DFT results

formula & case & theory & remark & result \\
\hline
Ru(0001) surface with a 1/4 ML p(2×2) oxygen adlayer in hcp hollow sites & N atom (in C2H6N; bonded to 2 C, and to 2 Ru of the surface) of the adsorbed product of the step Ti(NMe2)4 → Ti(NMe2)3* + NMe2*, adsorption density 0.99 nm⁻² & r²SCAN ΔSCF on r²SCAN+rVV10 geometries & its lab check passed, but had no case like this; the product may have lower forms & N 1s core-level binding energy relative to E$_F$ (calibrated against one experimental peak) 398.64 eV \\
β-Si$_3$N$_4$(0001) surface with 6.0 NH$_2$ and 6.0 NH groups per nm² & N atom (in ClH7HfN3Si; bonded to 2 H, Si and Hf) of the adsorbed product of the step Hf-N-H* + SiH2Cl2 → Hf-N-SiH2Cl* + HCl (earlier: HfCl4 binds at N-H and loses Cl as HCl, then NH3 replaces the grafted group's Cl with NH2, releasing HCl (three times)), adsorption density 0.67 nm⁻² & HSE06 ΔSCF on r²SCAN+rVV10 geometries & its lab check passed, but had no case like this; the product may have lower forms & nitrogen 1s ionisation energy referred to the adsorbate-free surface's vacuum level after calibration against a single measured line 402.01 eV; N 1s core-level shift with respect to the substrate line 1.58 eV \\
amorphous SiO$_2$ with 4.1 OH groups/nm² & N atom (in a molecule with no bond to the surface; bonded to 2 H and C; accepting an H bond from O) of intact adsorbed (3-aminopropyl)triethoxysilane, adsorption density 0.69 nm⁻² & PBEsol ΔSCF on r²SCAN+rVV10 geometries & its lab check passed, but had no case like this; one small patch, and a learned potential made the glass; the surface is metastable, as it has a lower form & nitrogen 1s ionisation energy referred to the adsorbate-free surface's vacuum level after calibration against a single measured line 405.05 eV \\
amorphous HfO$_2$ with 6.7 OH groups/nm² & N atom (bonded to 2 C and Zr; one of 2 alike) of intact adsorbed ZrCp(NMe2)3, adsorption density 0.84 nm⁻² & PBEsol ΔSCF on r²SCAN+rVV10 geometries & its lab check passed, but had no case like this; one small patch, and a learned potential made the glass; a bond of the surface opens & nitrogen 1s ionisation energy referred to the adsorbate-free surface's vacuum level after calibration against a single measured line 402.15 eV \\
clean α-Al$_2$O$_3$(0001) & N atom (bonded to 2 C and Si, and to Al of the surface; one of 2 alike) of intact adsorbed SiH2(NEt2)2, adsorption density 0.73 nm⁻² & PBEsol ΔSCF on r²SCAN+rVV10 geometries & its lab check passed, but had no case like this; partly dissociated, with a bond stretched by over 18% & nitrogen 1s ionisation energy referred to the adsorbate-free surface's vacuum level after calibration against a single measured line 403.58 eV \\
bare TiN(100) surface & surface N atom (bonded to 5 Ti, and to Si of the adsorbate; 0.3 Å above the adsorbate-free surface's top heavy atom) beside intact adsorbed SiCl4, adsorption density 0.86 nm⁻² & PBEsol ΔSCF on r²SCAN+rVV10 geometries & its lab check passed, but had no case like this; at best metastable, as a reacted form is lower & N 1s core-level binding energy relative to E$_F$ (calibrated against one experimental peak) 397.78 eV; N 1s core-level shift with respect to the substrate line 0.35 eV \\